Computed values

EAM (force field) gives PtCuAg2 (space group P4mm) (remark: doubtful: it relaxed to a cell whose proportions differ from the given one's by over 8%) a K_0 of 127 GPa.